First-principles data

NiCoTiSi3 [R3m], -1% biaxial strain in the (0001) plane by PBE => strain normal to the (0001) plane 0.904 %
AlGaN2 [P3m1], -1% biaxial strain in the (0001) plane by PBEsol => strain normal to the (0001) plane 0.509 %
H2CdO2 [P-3m1], -1.6% biaxial strain in the (0001) plane by PBE+D3(BJ) => strain normal to the (0001) plane 1.364 %
In6HgAg [P-6m2], -1% biaxial strain in the (0001) plane by PBEsol => strain normal to the (0001) plane 0.943 %